Calculated properties

When the arsenic interstitial (Asᵢ) in hexagonal molybdenum disilicide is calculated with DD-RSH-CAM + a hydrogenic model with r2SCAN's band mass (remark: an unsure finite-size correction; a lower state may be missing; this method missed its lab check), the (0/-) charge transition level above the VBM is 0.00 eV and the (0/-) charge transition level below the CBM is 0.36 eV.
When Li-Ta co-doped wurtzite AlN with 4.17% Li and 4.17% Ta on the cation sites (stress-free, one quasi-random Al44Li2Ta2N48 cell) is calculated with LDA (remark: the same calculation in r2SCAN+rVV10 missed its lab check), the electromechanical coupling coefficient k_t² is 11.2 %.
We ran optB86b-vdW on a 5-layer stack of WSe2 in AbA BcB CaC AcA CaC stacking (sites lettered from the bottom, anions in capitals) (remark: not checked against measurements) and found that its energy of the valence band top measured from the vacuum level above is -5.066 eV and its conduction band minimum relative to the top vacuum level is -4.002 eV.
We ran a collision-limit estimate on CCSD(T)//PBE0-D3(BJ) on the gas-phase reaction LaCl3 → LaCl2 + Cl (remark: not checked against measurements) and found that its log10 of the upper-bound first-order rate constant (s⁻¹) in the high-pressure limit at 200 °C is -39.5, its log10 of the upper-bound first-order rate constant (s⁻¹) in the high-pressure limit at 300 °C is -29.7 and its log10 of the upper-bound first-order rate constant (s⁻¹) in the high-pressure limit at 400 °C is -22.8.
When the decomposition of surface-bound Si₂ to 2 surface-bound silicon atoms on the Mo(110) facet is calculated with harmonic transition-state theory on RPBE//rev-vdW-DF2 (remark: the saddle is mainly another motion than the bond's breaking), the log10 of the rate constant of the forward reaction in s⁻¹ at 200 °C is 5.4, the log10 of the rate constant of the forward reaction in s⁻¹ at 300 °C is 6.7, the log10 of the rate constant of the forward reaction in s⁻¹ at 400 °C is 7.6 and the base-10 logarithm of the per-site reverse rate constant in s⁻¹ at 300 °C and unit coverages is 7.6.
We ran rev-vdW-DF2 on CH₃CH(CH₂)CH₃ overlayer on RhAl(110) with both Al and Rh exposed (1.01 nm² cell) and found that its surface work function at 4.9 adsorbates/nm² is 4.12 eV, its average Bader charge per adsorbate at a coverage of 4.9 nm⁻² is -0.30 e, its surface work function at 5.9 adsorbates/nm² is 4.03 eV and its average Bader charge per adsorbate at a coverage of 5.9 nm⁻² is -0.30 e.
We ran scalar-relativistic Hartree-Fock on the Cd + In system (two neutral atoms in free space) (lowest electronic state found, relative to the separate atoms) (remark: not checked against measurements) and found that its interaction energy at a separation of 2.4 Å is 1.252 eV, its interaction energy at a separation of 2.6 Å is 0.606 eV and its interaction energy at a separation of 2.8 Å is 0.294 eV.
When the indium-iron pair (In_Si–Feᵢ) in silicon (Si) (charge 0, spin 3/2, about C2v symmetry) is calculated with r2SCAN on HSE06 geometries, the combined contribution of all iron atoms to the net spin magnetisation is 2.53 electrons, the combined contribution of all indium atoms to the net spin magnetisation is 0.07 electrons and the combined contribution of all silicon atoms to the net spin magnetisation is 0.40 electrons.
We ran r²SCAN on aluminum diffusion via vacancies in niobium nitride (NbN) in P6̄m2, hexagonal (on Nb's site, paired with a vacancy of Nb) (remark: this method missed its lab check) and found that its diffusion activation energy at constant vacancy concentration is 2.00 eV.
When the reaction Ru(EtCp)(dmpd)* + O* → Ru(CH3C(CH2)CHC(CH2)CH2)(EtCp)* + OH* on Ru(10-15) (dmpd: 2,4-dimethylpentadienyl) is calculated with harmonic transition-state theory on rev-vdW-DF2 (remark: this method missed its lab check on barriers; the barrier may be too low, as DFT didn't follow the whole path; the barrier may be far too high, as the path may not begin at the reactant's lowest pose), the log10(k_f/s⁻¹) at 200 °C, per site at unit coverages is -7.8, the log10(k_f/s⁻¹) at 300 °C, per site at unit coverages is -4.4, the log10(k_f/s⁻¹) at 400 °C, per site at unit coverages is -2.0 and the base-10 logarithm of the per-site reverse rate constant in s⁻¹ at 300 °C and unit coverages is -13.4.
We ran r2SCAN-D4//ωB97X-D3(BJ) on the gas-phase dissociative electron attachment e⁻ + SiH2(OEt) → SiH(OEt) + H⁻ (remark: not checked against measurements) and found that its thermochemical threshold E_th(0 K) is 1.87 eV.
When the sulfur-hydrogen pair (S_O–Hᵢ) in monoclinic hafnium oxide in P2₁/c, monoclinic (charge +1, at a 3-fold site of O, C1 symmetry, local vibrational mode: the highest of 2, mainly a stretch of O-H) is calculated with r²SCAN, the mode frequency (harmonic) is 3557 cm⁻¹, the harmonic wavenumber with deuterium substituted for the hydrogen atom of the defect is 2585 cm⁻¹ and the ¹⁸O-labelled mode wavenumber in the harmonic approximation (label replacing one ¹⁶O at 0.97 Å from the H of the defect) is 3546 cm⁻¹.
We ran HSE on substitutional defect Al_Sn in an unsupported 1T-SnS₂ sheet one monolayer thick (remark: such sites, shapes and spins missed their lab check) and found that its net magnetic moment from spin at q = +2 is 1 μ_B, its d(Al–S) to the nearest neighbour at q = +2 is 2.24 Å, its Bader charge of the Al atom in charge state +2 is 2.33 e, its net magnetic moment from spin at q = +1 is 0.0 μ_B, its d(Al–S) to the nearest neighbour at q = +1 is 2.38 Å and its Bader charge of the Al atom in charge state +1 is 2.35 e.
When the CsCl-type RhAl(110) / C11b WSi2(110) junction (listed from the bottom up, matched at 11:8 surface cells, strained by up to 2.1%, each crystal's close-packed rows turned from the last one's by 13°) is calculated with RPBE (remark: the same calculation in r2SCAN missed its lab check; an idealized interface), the work of adhesion between RhAl (bottom) and WSi₂ (top) is 2.43 J m⁻².
When gaseous [LiH]2 (name: lithium hydride dimer) is calculated with ωB97M-V//ωB97X-D3(BJ) (remark: not checked against measurements; the ion is at best metastable), the adiabatic electron affinity EA_ad (anion undergoes rearrangement) is -0.08 eV and the VDE (rearranged anion) is 0.85 eV.
We ran GGA-PBEsol on Pca2₁ Hf₀.₅Zr₀.₅O₂ with La on 12.5% and Ta on 12.5% of the cation sites (stress-free, one quasi-random Hf12Zr12La4Ta4O64 cell) (remark: not checked against measurements; the polar phase is strongly distorted; uncertain, as one strain is very soft) and found that its Hill bulk modulus, B_H is 142 GPa and its G_H is 60 GPa.
When a C atom (bonded to H and 2 C) of intact adsorbed hexafluoroacetylacetone (enol) on β-Si3N4(0001) with 6.0 NH2 and 6.0 NH per nm² (coverage 0.67 per nm²) is calculated with HSE06 ΔSCF on r2SCAN+rVV10 geometries (remark: not checked against measurements; at best metastable, as a reacted form is lower), the C 1s core-level shift relative to C bonded to H and 2 C in gas-phase Hhfac is -4.09 eV.
When wurtzite ZnO with uncompensated vacancies on 2.08% of the O sites (stress-free, Zn48O47 cell) is calculated with LDA (remark: not checked against measurements), the c-axis longitudinal acoustic velocity with piezoelectric stiffening is 6.44 km/s.
We ran CCSD(T)//PBE0-D3(BJ) on the gas-phase reaction Ni(dmap)2 + HF → NiF(dmap) + Hdmap (dmap: 1-dimethylamino-2-propoxo) (remark: not checked against measurements; the saddle lies below the separated products; a ground state's spin is unsure; the reactants first form a complex; the products need a change of spin; the barrier from the reactants' complex may be much higher) and found that its apparent enthalpy barrier of the single step at 298 K, relative to infinitely separated reactants is 4.0 kJ/mol.
We ran transition-state theory on HSE06-D3(BJ)//r2SCAN+rVV10 on the reaction Si(nPr)(OMe)3 → Si(nPr)(OMe)2* + OMe* (Si(nPr)(OMe)3 = trimethoxy(propyl)silane) on Cu₂O(100) surface bearing 5.6 bridging OH groups per nm², representing the native oxide of copper (1.43 nm² cell, gas at 10 Pa) (remark: r2SCAN+rVV10 missed its lab check on sticking probabilities; a lower path may exist; a product has no bond to the surface, and might desorb; the product can fall back, so it assumes a further step that takes 1 s; with estimated vibrations) and found that its log10 of the net rate per site in s⁻¹ at 150 °C, ignoring competing reactions is -6.6, its log10 of the net rate per site in s⁻¹ at 250 °C, ignoring competing reactions is -6.3, its log10 of the net rate per site in s⁻¹ at 350 °C, ignoring competing reactions is -7.4 and its log10 of the net rate per site in s⁻¹ at 450 °C, ignoring competing reactions is -8.8.
We ran r²SCAN on a Zn atom (neighbours O at 1.93, 1.93, 1.96 and 2.12 Å; nearest metal Zn at 2.94 Å; 3.39 Å from the defect) at an O vacancy (charge +2; the missing O was bonded to 2 In and 1 Zn; nearest metals Zn at 2.0 Å, In at 2.1 Å, In at 2.3 Å, Zn at 2.7 Å and Zn at 3.1 Å) in InGaZnO₄ with an amorphous structure (remark: such values missed their lab check; a learned potential made the glass; the sign means little, as η is near 1) and found that its ⁶⁷Zn NQCC (C_Q) is 19.5 MHz and its asymmetry parameter η of the electric field gradient tensor is 0.90.
We ran transition-state theory on r2SCAN+rVV10 on the ligand transfer O* + TiF4 → O-TiF3* + F*, which hands F to a top Mo atom (originally bonded to 6 O) on bare α-MoO3(010) (1.29 nm² cell) (remark: not checked against measurements; a lower path may exist; the slab may be too thin) and found that its log10 of the rate per empty site in s⁻¹ for gas-phase reactant at 1 Torr crossing the barrier at 150 °C is -4.5, its log10 of the rate per empty site in s⁻¹ for gas-phase reactant at 1 Torr crossing the barrier at 250 °C is -3.4, its log10 of the rate per empty site in s⁻¹ for gas-phase reactant at 1 Torr crossing the barrier at 350 °C is -2.6, its log10 of the rate constant (s⁻¹) from the adsorbed state at 150 °C is 1.0, its log10 of the rate constant (s⁻¹) from the adsorbed state at 250 °C is 3.1 and its log10 of the rate constant (s⁻¹) from the adsorbed state at 350 °C is 4.6.
When gaseous GeF(OH)2 (name: fluorodihydroxogermanium) is calculated with ωB97M-V//ωB97X-D3(BJ), the Ge 4s contribution to the orbital occupied by the extra electron at the optimized anion geometry is 32 %, the Ge 4p contribution to the orbital occupied by the extra electron at the optimized anion geometry is 27 %, the O 2p contribution to the orbital occupied by the extra electron at the optimized anion geometry is 26 %, the F 2p contribution to the orbital occupied by the extra electron at the optimized anion geometry is 7 % and the rms radius of the anion orbital holding the extra electron after geometry relaxation is 1.8 Å.
We ran one-shot HSE06 on r2SCAN+rVV10 orbitals and geometries on a free-standing (101) film of 6 cation layers cut from tetragonal (P42/nmc) HfO2 (indexed on a 3.6 × 3.6 × 5.2 Å cell, bare, doped with 1 Ti for Hf per 45 Å² cell, dopants in the second cation layer) (remark: not checked against measurements; the doped film is only metastable; the k-mesh can miss a band edge) and found that its ionization potential (IP) at the face nearest the dopants is 7.89 eV, its E_vac − E_VBM at the far surface is 7.88 eV, its EA (surface nearest the dopants) is 2.82 eV, its electron affinity (EA) at the face farther from the dopants is 2.81 eV and its calculated energy band gap (counting any surface states) is 5.1 eV.